Simulation summary

## Fe3 Ga1 N1 (Cmcm, No. 63), ε_biax = +1.5% in the (001) plane, all other strains zero
r2SCAN meta-GGA results
DOS within ~0.2 eV of EF: 0.710 states/eV per atom
spin polarization ratio near the Fermi energy: -34.61 %
maximum atom-resolved spin moment: 2.454 μB
total energy per atom referenced to zero strain: 3.663 meV/atom
average in-plane normal stress (+ tensile, − compressive): 3.508 GPa

## HgCuSSe (P3m1)
r2SCAN meta-GGA results
formation enthalpy: -0.2 eV atom⁻¹